We ran PBE on a (001)-oriented surface of orthorhombic rhodium germanide (film thickness 9.7 Å) and found that its work function is 4.53 eV.
We ran PBE on a (001)-oriented surface of B1 hafnium carbide (film thickness 20.9 Å) and found that its work function is 4.08 eV. When HfC (Fm-3m) is measured, the work function is 3.4 eV.
When the (010) surface of HfTiSi2 (Pmc21) (15.4 Å film) is calculated with LDA, the work function is 4.16 eV.
We ran PBE on a (11-20)-oriented surface of In2AsSb (R-3m) (film thickness 6.2 Å) and found that its work function is 4.09 eV.
We ran AM05 on a (100)-oriented surface of Ta2WMo2 (C2/m) (film thickness 6.5 Å) and found that its work function is 3.56 eV.
We ran PBE on the (11-20) surface of IrPtAu2 (P-6m2) (4.1 Å film) and found that its work function is 5.05 eV.
When a (11-20)-oriented surface of Ga2CO (R3m) (film thickness 4.9 Å) is calculated with PBEsol (remark: doubtful), the work function is 4.98 eV.
We ran PBE on the (010) surface of WNb (Cmmm) (4.6 Å film) and found that its work function is 4.55 eV.
We ran optB88-vdW on the (11-20) surface of CSi3 (P3m1) (5.1 Å film) and found that its work function is 5.13 eV.
We ran r2SCAN on As on the S site (next to 1 Nb and 2 Ta) in a sheet of Ta3NbS8 (substituted fraction x = 1/24) and found that its work function is 6.06 eV.
When the (001) surface of α-Sr2VO4 (I4/mmm) (12.6 Å film) is calculated with PBEsol, the work function is 1.82 eV.
We ran LDA on a (100)-oriented surface of TiMoN (I-4m2) (film thickness 8.5 Å) and found that its work function is 4.07 eV.